Calculated properties

According to DFT (r2SCAN), Nb4CoPtAl6 in P-3m1 has a density of states within about 0.4 eV of the Fermi level of 0.544 states/eV per atom and an energy of mixing from Nb2CoAl3 and Nb2PtAl3 in the P63/mmc structure of -1.235 meV/atom.
According to DFT (PBEsol), Ti6SiC2N2 in C2/m has a density of states within about 0.4 eV of the Fermi level of 0.385 states/eV per atom.
At the DFT-LDA level, a neutral vacant magnesium site (next to 1 Ga, 3 Mg and 12 Zn) in Mg3Zn8Ga in Cm (36-atom cell) shows a density of states within about 0.4 eV of the Fermi level of 0.294 states/eV per atom.
According to DFT (r2SCAN), La3YAu4Ge4 in C2/m has a density of states within about 0.4 eV of the Fermi level of 0.406 states/eV per atom and an energy of mixing from LaAuGe and YAuGe in the P63/mmc structure of 4.462 meV/atom.